DFT results

[r²SCAN with semicore states] amorphous InGaZnO4 (cooled at 3 K/ps), O atom (bonded to 2 Ga and 2 Zn at 1.93 to 2.06 Å), defect-free, quenched sample 4 (remark: such values missed their lab check; a learned potential made the glass): ¹⁷O quadrupole coupling constant (C_Q) = 3.12 MHz
[r²SCAN+rVV10] in-layer Cu interstitial in free-standing InSe monolayer: ground-state charge for electron chemical potential at midgap = 1 e